Q: What does GGA-PBEsol give for non-polar orthorhombic (Pbcn) Hf0.5Zr0.5O2 with Al on 3.12% of the cation sites and H on 1.56% of the anion sites (stress-free, one quasi-random Zr16Hf15AlO63H cell) (remark: not checked against measurements)?
A: The shortest edge of the pseudocubic cell is 4.941 Å, the middle edge of the pseudocubic cell is 5.181 Å and the longest edge of the pseudocubic cell is 5.674 Å.

Q: What does r2SCAN+rVV10 on r2SCAN geometries give for an extra Mo atom in amorphous Y2Si2O7 (charge +1, Fermi level at mid-gap, mean over cells' lowest sites) (remark: not checked against measurements; a learned potential made the glass)?
A: The solution energy (against bulk Mo) is 2.71 eV and the solution energy (against a free Mo atom) is -3.28 eV.

Task: estimate the RPBE result for Mn substituting for Al at the Σ9 (221)[1-10] symmetric tilt grain boundary in CsCl-type NiAl (one solute atom per 0.74 nm²) (remark: not checked against measurements).
Answer: segregation energy from a substitutional site in bulk NiAl (negative if bound) (most stable site) -0.13 eV

Q: What does r2SCAN+rVV10 give for the reaction Zn* + 2 F* + 2 CH3OH(g) → Zn(OCH3)2(g) + 2 HF(g) at the added Zn atom (originally bonded to 5 F) on ZnF2(110) carrying one additional ZnF2 formula unit (1.65 nm² supercell) (remark: this method missed its lab check on which materials etch)?
A: The overall reaction energy per atom removed is 3.34 eV.

Q: What does ωB97X-D3(BJ) give for the transition state of the gas-phase silylation Hf(N(CH3)2)3Cp + Si2H6 → Hf(N(CH3)2)2(SiH3)Cp + SiH3N(CH3)2 (reaction path with 2S+1 = 1)?
A: The Hf-N distance (breaking bond) is 2.38 Å, the Hf-N Mayer bond order (breaking bond) is 0.37, the Si-Si distance (breaking bond) is 2.56 Å, the Si-Si Mayer bond order (breaking bond) is 0.63, the Hf-Si distance (forming bond) is 2.95 Å and the Hf-Si Mayer bond order (forming bond) is 0.44.

Task: estimate the r2SCAN ΔSCF result for the complex formed by a magnesium atom occupying a gallium lattice site and a nitrogen atom occupying an arsenic lattice site in gallium arsenide (charge -1, atom: Mg with 1 N at 2.12 Å and 3 As at 2.62 Å, part of the defect) (remark: such values missed their lab check, which had only other elements; one k-point can split like atoms by about 0.3 eV; the frozen core may make Mg's shifts 10 to 20% too large).
Answer: core-level Mg 2p binding-energy shift (relative to Mg on Ga's site at charge -1) 0.65 eV, initial-state part of the Mg 2p shift (relative to Mg on Ga's site at charge -1) 0.47 eV and final-state (screening) part of the Mg 2p shift (relative to Mg on Ga's site at charge -1) 0.18 eV

Task: estimate the HISS result for a Ge dangling bond (backed by three Ge) with added F near the interface of GeO2 on Ge(001) (model 2) (depth in Ge = 0.0 Å, relative to interface 2) (remark: one site in one model; shallow levels aren't counted; a lower structure may be missing).
Answer: stable charge across the gap of Ge 0.00 e

Task: estimate the harmonic transition-state theory on rev-vdW-DF2 result for the bond-breaking step SiHCH3* → CH3* + SiH* on the Mo/Si-terminated (110) slab of tetragonal MoSi2 (remark: this method missed its lab check on barriers).
Answer: log10 of the forward rate constant in s⁻¹ (200 °C) 1.8, log10 of the forward rate constant in s⁻¹ (300 °C) 3.7, log10 of the forward rate constant in s⁻¹ (400 °C) 5.1 and log10 of the backward rate constant in s⁻¹ (300 °C, per site at unit coverages) 9.2

Task: estimate the ωB97X-D3(BJ) result for MoF6 + Si2Cl6 → Mo(SiCl3)F5 + SiCl3F (silylation, gas phase).
Answer: reaction entropy at 298 K and 1 bar 21.7 J/(mol K) and zero-point contribution to the reaction enthalpy 1.4 kJ/mol

Q: What does HSE06 give for a technetium atom occupying a zirconium lattice site in monoclinic zirconia [P21/c, monoclinic] (μ_tot(q = +1) = 2 μB, μ_tot(q = 0) = 3 μB) (remark: such values missed their lab check)?
A: The relaxation energy (charge +1, from the geometry of charge 0) is 1.28 eV, the Huang Rhys factor (charge +1, from the geometry of charge 0) is 31, the effective phonon energy (charge +1, along the +1/0 configuration coordinate) is 37 meV, the relaxation energy (charge 0, from the geometry of charge +1) is 1.59 eV, the Huang Rhys factor (charge 0, from the geometry of charge +1) is 51 and the effective phonon energy (charge 0, along the +1/0 configuration coordinate) is 28 meV.

Task: estimate the DD-PBE0 on HSE06 geometries result for Mg on Ti's site next to interstitial H in anatase TiO2 [I41/amd] (charge 0, spin 1/2, about Cs symmetry, nucleus: Ti with 6 O at 1.84 to 2.06 Å, 2.06 Å from the atom with the most spin, the higher in isotropic coupling's size of 2 such) (remark: this charge is never the stable one).
Answer: isotropic ⁴⁷Ti hyperfine coupling a 3.07 MHz, axial ⁴⁷Ti hyperfine coupling b (A∥ = a + 2b) -0.18 MHz, quadrupole coupling eQVzz/h of ⁴⁷Ti 15.4 MHz and net spin on the atom (in its Voronoi cell) -0.023 electrons

Q: What does HSE06 on r2SCAN geometries give for an O atom (bonded to 1 In and 2 Zn; to 1 In and 3 Zn without the defect; 1.97 Å from the defect) at interstitial H (charge -1; as a hydroxyl; nearest metals Zn at 2.5 Å, In at 2.7 Å, Zn at 2.7 Å, Zn at 2.8 Å and In at 3.1 Å) in amorphous multicomponent oxide with In, Ga and Zn cations in a mole ratio of 2:1:3 (remark: such values missed their lab check; a learned potential made the glass; metals trap two of the electrons, and in HSE06 such forms are almost never as stable as charge +1; includes a lasting rearrangement of the glass)?
A: The quadrupole coupling C_Q of ¹⁷O is 3.79 MHz.

Task: estimate the optB86b-vdW result for a bilayer of α-In2Se3-type Al2Te3 (fourfold side down) in AbBcA CbBaC stacking (stacking listed bottom to top, anions in uppercase) (remark: not checked against measurements; rough, as the gap is nearly or fully closed).
Answer: valence band maximum relative to the vacuum above -5.666 eV and conduction band minimum relative to the vacuum above -5.646 eV

Q: What does PBEsol on r2SCAN geometries give for the model's 68 O atoms bonded to three Al in the amorphous Al2O3 in a stack of amorphous Al2O3 capacitor with TaN(001) electrodes (remark: atoms' shifts narrowly missed their lab check; one small model of the interface; the stack has a lower, rebuilt form; the shift's zero is unsure by a few tenths of an eV)?
A: The mean initial-state O 1s binding-energy shift (relative to the mean line 3 to 5.5 Å from the metal in the amorphous Al2O3) is 0.06 eV, the lowest initial-state O 1s binding-energy shift (relative to the mean line 3 to 5.5 Å from the metal in the amorphous Al2O3) is -0.74 eV and the highest initial-state O 1s binding-energy shift (relative to the mean line 3 to 5.5 Å from the metal in the amorphous Al2O3) is 1.10 eV.

Q: What does r2SCAN+rVV10//rev-vdW-DF2 give for Ni(CH2CHCH2)2 adsorbed at 2.9 CH2CHCH2 nm⁻² precoverage on the Ni-terminated δ-Ni2Si(100) surface (axes b<a<c) (supercell area of 1.05 nm²) (remark: the same calculation in rev-vdW-DF2 missed its lab check on clean surfaces)?
A: The adsorption energy (negative if bound) is -1.01 eV and the change in adsorption energy from the clean surface (positive if weaker) is 2.35 eV.

Task: estimate the RPBE//r2SCAN+rVV10 result for the reaction H(surface) + 1/2 Br2(g) → Br(surface) + 1/2 H2(g) on Br-for-H exchanged 4H-SiC(0001) (9.2 per nm²) starting from one H on every top Si (0.98 nm² supercell) (remark: r2SCAN+rVV10 missed its lab check on metals; a rebuilt layer, which a real surface needn't reach; on the hexagonally stacked one of this polytype's two terraces).
Answer: mean reaction energy (from zero up to this coverage) -0.29 eV

Task: estimate the r2SCAN with semicore states result for an O atom (bonded to 2 In and 1 Ga at 1.79 to 2.12 Å) in amorphous InGaO_x (In/Ga = 1/1) (non-defective cell, melt-quench realization 5) (remark: such values missed their lab check; a learned potential made the glass).
Answer: quadrupole coupling C_Q of ¹⁷O 5.60 MHz

Task: estimate the HSE06 result for Sn on Ga's site next to a vacancy of N in wurtzite GaN [P63mc] (in its lowest form at each charge) (remark: not checked against measurements).
Answer: relaxation volume (charge +2, Fermi level at the valence band top) 7.0 Å³, relaxation volume (charge +2, Fermi level at the conduction band bottom) 19.2 Å³, slope of the formation energy with tensile biaxial strain in the (001) plane (charge +2, Fermi level at the valence band top) -162 meV/%, slope of the formation energy with tensile strain under uniaxial stress along [100] (charge +2, Fermi level at the valence band top, minimum over orientations) -78 meV/% and slope of the formation energy with tensile strain under uniaxial stress along [100] (charge +2, Fermi level at the valence band top, maximum over orientations) -43 meV/%

Task: estimate the B3LYP-D4/C-PCM result for the fourth transition state in the aqueous cleavage of the Sn-O bond of Sn(CH3)(OH)2-OSn(OH)2CH3 (a cluster model of a tin-oxo resist) by HF2⁻ with NH4⁺ (3 further explicit waters, etchant at 1 mol/L, its parts already together, a path on which the metal first binds the new group; at this point: Sn-O breaks).
Answer: Sn-O distance (bond to the leaving group) 2.838 Å and magnitude of the imaginary frequency 93 cm-1

Q: What does LAK on r2SCAN geometries give for an O atom (bonded to 1 In, 1 Ga and 2 Zn at 1.87 to 2.19 Å) in amorphous In-Ga-Zn oxide (In:Ga:Zn = 2:1:2) (defect-free, quenched sample 7) (remark: such values missed their lab check; a learned potential made the glass)?
A: The quadrupole coupling C_Q of ¹⁷O is 2.05 MHz.

Task: estimate the ωB97M-V//r2SCAN+rVV10 result for the reaction O-H* + O-Hf(OtBu)3* → (O)2Hf(OtBu)2* + tBuOH (later ligand exchange; following O-H* + Hf(OtBu)4 → O-Hf(OtBu)3* + tBuOH; the grafted Hf is bonded to two O of the surface) on hydroxylated monoclinic HfO2(-111) with 2.3×10¹⁴ cm⁻² terminal and 2.3×10¹⁴ cm⁻² bridging OH groups (1.31 nm² supercell) (remark: r2SCAN+rVV10 missed its lab check on barriers; a higher saddle may lie on the way; a lower path may exist; may be largely strain; the saddle may be that of another motion).
Answer: activation barrier 1.50 eV and reverse barrier (from the adsorbed products) 0.25 eV

Q: What does r²SCAN give for a struck N lattice atom in disilicon dinitride oxide (sinoite, lattice axes ordered c < b < a, site with 3 bonds to Si, 200-atom cell, 0 K, primary knock-on directed roughly 3° off [001], 63° from the nearest bond direction, line passing 0.2 Å from the N atom 4.8 Å ahead, single MD trajectory, recoil energy 61.6 eV) (remark: not checked against measurements)?
A: The potential energy over the perfect crystal's (at the trajectory's highest frame) is 46.97 eV.

Task: estimate the r2SCAN+rVV10 result for the band of the antisymmetric Zn-F stretch of F bonded to three Zn (mixed with the skeletal bend at Zn bonded to four F and O; skeletal bend at Zn bonded to two F and two O; 10 modes per cell) on fluorinated wurtzite ZnO(10-10), with 11.9 F per nm² (1.3 nm² surface cell) (remark: not checked against measurements; less sure, as it couples to atoms that were held).
Answer: infrared intensity (per cell, field normal to the surface) 15 km/mol

Q: What does r2SCAN on HSE06 geometries give for interstitial Rh in beta-Si3N4 [P63/m] (charge +1, spin 1, about S6 symmetry, nucleus: N with 3 Si at 1.76 Å and 1 Rh at 2.46 Å, 2.46 Å from the atom with the most spin, mean of 6 alike) (remark: in a test radical the isotropic part was over 25% off the all-electron value)?
A: The isotropic ¹⁴N hyperfine coupling a is 7.95 MHz and the axial ¹⁴N hyperfine coupling b (A∥ = a + 2b) is 1.99 MHz.